Crystal & Symmetry & Method & Calculated lowest direct bandgap [eV] \\
\hline
YScGa2N4 & C2/m & DFT-HSE06 & 2.874 \\
RbNaAg2Se2 & P-3m1 & TPSSh & 0.753 \\